First-principles data

r2SCAN with HSE06 band edges run on monoclinic CaAl2SiO6 (Cc), Al-site Ti (TiAl), site 4a at 0.3 0.4 0.97 (remark: further charges may be stable) finished: emission FWHM at 300 K for hole capture in charge state 0 = 0.84 eV
DFT (r2SCAN) run on orthorhombic Ni9AlB8(001) (Cmcm), terminated by a half layer of Ni, with 2 B beneath finished: specific surface energy = 2.2 J/m2
DFT (r2SCAN) run on triclinic ZnVSF5(001) (P-1), terminated by a half layer of S, with a half layer of S and Zn beneath finished: mean tensile surface stress (τ11 + τ22)/2 = -0.8 N/m
r2SCAN with HSE06 band edges run on orthorhombic ordered Ba0.75Sr0.25O (Cmmm), Sr antisite on the Ba site (SrBa), site 4f at 0.25 0.25 0.5 (remark: Its formation energy is below zero at every Fermi level, so either the crystal takes up this defect in bulk, or a competing phase that would limit it isn't listed) finished: number of unpaired electrons in the +1 charge state = 1, number of unpaired electrons in the 0 charge state = 0.00
DFT (r2SCAN) run on orthorhombic YCu2(001) (Imma), Y-terminated, with 2 Cu beneath finished: out-of-plane displacement of outer yttrium atoms (positive away from the slab centre) = -0.26 Å
DFT (r2SCAN) run on Hf3NbC4 (R-3m), (0001) surface, ending in half a plane of Nb over C finished: mean tensile surface stress (τ11 + τ22)/2 = -2.1 N/m
DFT (r2SCAN) run on orthorhombic Zn3WN4(010) (Pmn21), Zn2N2-terminated, with ZnWN beneath finished: specific surface energy = 1.0 J/m2
r2SCAN with HSE06 band edges run on orthorhombic Zn2VN3 (Cmc21), Zn antisite on the vanadium site (Zn_V) finished: (+2/+3) charge transition level above the VBM = 0.58 eV, (+2/+3) charge transition level below the CBM = 1.76 eV, (+1/+2) charge transition level above the VBM = 1.00 eV, (+1/+2) charge transition level below the CBM = 1.34 eV, (−3/−2) charge transition level above the VBM = 1.96 eV, (−3/−2) charge transition level below the CBM = 0.39 eV
hybrid DFT (HSE06) run on cubic Sc2O3, Sc-site Al paired with Sc-site Mg (AlSc–MgSc) (remark: the host may rearrange around Al_Sc–Mg_Sc(+2); the host may rearrange around Mg_Sc(+1)) finished: pair binding energy (Al_Sc^{•} + Mg_Sc^{•} ⇌ (Al_Sc-Mg_Sc)^{••}, isolated defects minus complex) = 0.16 eV
r2SCAN with HSE06 band edges run on tetragonal ScGeSbO6 (P42nm), Ge vacancy (VGe), in the growth that favours it most (remark: further charges may be stable) finished: formation energy with the Fermi level at midgap = 7.35 eV
hybrid DFT (HSE06) run on AgCuIn2S4 (I-4), (102) surface, ending in AgCuIn2S3 over S, from the bulk band edges finished: electron affinity (EA) = 4.8 eV
r2SCAN+U run on InMoO4 (Cmmm), (111) surface, ending in O over O and InMo finished: specific surface energy = 1.2 J/m2
r2SCAN with HSE06 band edges run on orthorhombic CaAlO(BO3) (Ccc2), O-site F (FO), site 8d at 0.03 0.23 0.02, in the growth that favours it most (remark: further charges may be stable) finished: formation energy with the Fermi level at midgap = 0.59 eV
DFT (r2SCAN) run on tetragonal ordered PbZr0.5Ti0.5O3 (P4mm), neutral Pb vacancy (VPb), Pb-rich finished: defect formation enthalpy ΔHf = 4.5 eV
DD-RSH-CAM run on chalcopyrite ZnSiAs2 (I-42d), As on Zn's site finished: (+1/+2) charge transition level above the VBM = 0.26 eV, (+1/+2) charge transition level below the CBM = 1.50 eV, (0/+1) charge transition level above the VBM = 1.22 eV, (0/+1) charge transition level below the CBM = 0.55 eV, (−1/0) charge transition level above the VBM = 1.35 eV, (−1/0) charge transition level below the CBM = 0.42 eV
DFT (r2SCAN) run on orthorhombic Sc3SeS2 (Immm) finished: formation energy per atom = -2.0 eV per atom
r2SCAN+rVV10 with HSE06 band edges run on cristobalite-like GeSe2 (I-42d), Se-site F (FSe), in the growth that favours it most finished: formation energy with the Fermi level at midgap = 1.12 eV
r2SCAN with HSE06 band edges run on monoclinic CuNb3O8 (P2_1/c), dysprosium-for-copper substitution (remark: further charges may be stable) finished: number of unpaired electrons outside 4f shells in charge state +2 = 0.00, number of unpaired electrons outside 4f shells in charge state +1 = 1
hybrid DFT (HSE06) run on Si-I, P substitutional paired with a Zn substitutional (PSi–ZnSi) (remark: shallow levels aren't counted) finished: q_max (most positive stable charge) = 0 e, lowest stable charge state q_min = -1 e
r2SCAN+rVV10 run on triclinic As2S3 (P-1) finished: repeat distance per layer in the bulk = 4.87 Å, closest atomic contact between neighboring layers = 3.44 Å
r2SCAN+rVV10 run on orthorhombic Rb2MoS4(100) (Pnma), S-terminated, with Rb beneath finished: mean tensile surface stress (τ11 + τ22)/2 = 0.1 N/m
DFT (r2SCAN) run on tetragonal ordered Ba0.8Sr0.2O (I4/m) finished: calculated bandgap energy = 2.5 eV
hybrid DFT (HSE06) run on TiO2(B), O-site Cl (ClO), site 4i at 0.13 0 0.5 (remark: further charges may be stable) finished: (0/+1) charge transition level above the VBM = 3.91 eV, (0/+1) charge transition level below the CBM = 0.47 eV
r2SCAN+rVV10 with HSE06 band edges run on rhombohedral Cs2LiScCl6 (R-3m), Cs vacancy (VCs), site 6c at 0 0 0.29, in the growth that favours it most (remark: further charges may be stable) finished: E_f(q = 0, EF = E_VBM) = 1.85 eV, E_f(q = -1, EF = E_VBM) = 3.14 eV